Simulation summary

With SevenNet-l3i5+D3(BJ) (machine-learned potential), we obtain for As2SSe2 in R-3m ((0001) plane strained biaxially by -0.75%) an energy relative to the unstrained cell of 0.643 meV/atom and a mean in-plane stress, positive in tension of -0.677 GPa.